First-principles data

r2SCAN predicts that monoclinic Fr3BiF7 (Cm) has an electron density of states mass of 4.7 m_e, an effective density of conduction states at 300 K of 2.6e+20 per cm³, a hole mass of 9.2 m_e, a hole density of states mass of 11 m_e and an effective density of valence states at 300 K of 8.6e+20 per cm³.